{"formula": "ordered Sc0.5Al0.5N", "sg": "#166", "xc": "r2SCAN", "remark": "without LO-TO splitting", "highest Γ-point phonon frequency [cm-1]": 702}
{"formula": "fcc titanium", "xc": "PBE", "electronic density of states near the Fermi level (within about 0.2 eV) [states/eV per atom]": 1.731, "average Fermi velocity [10⁵ m/s]": 3.358, "Hill-averaged shear modulus G_H [GPa]": 36.91, "polycrystalline Young's modulus (Hill) [GPa]": 99.54, "second-order elastic constant C11 [GPa]": 134.3, "second-order elastic constant C12 [GPa]": 96.91, "observed": "Ti (P63/mmc): shear modulus 44.8 GPa (polycrystal, annealed), Young's modulus 106 GPa (tensile)"}
{"formula": "GeYSbS4", "sg": "#119", "xc": "RPBE", "formation energy from the elements [eV per atom]": -0.8}
{"formula": "Ni3Ru2Al3", "sg": "#25", "xc": "PBEsol", "electronic density of states near the Fermi level (within about 0.2 eV) [states/eV per atom]": 0.918}
{"formula": "HgZnSSe", "sg": "#160", "xc": "HSE06@PBE", "calculated smallest direct gap [eV]": 1.207}
{"formula": "Ga5SbN4As2", "sg": "#156", "xc": "PET-MAD-S 1.6 (machine-learned potential)", "volume per atom [Å^3/atom]": 15}
{"formula": "LiSnN", "sg": "#186", "xc": "PBE+D2", "remark": "doubtful: it includes the strain energy of another functional's geometry", "formation energy from the elements [eV per atom]": -0.4}
{"formula": "Hf3C2", "sg": "#194", "xc": "PBEsol", "electronic density of states near the Fermi level (within about 0.2 eV) [states/eV per atom]": 0.250}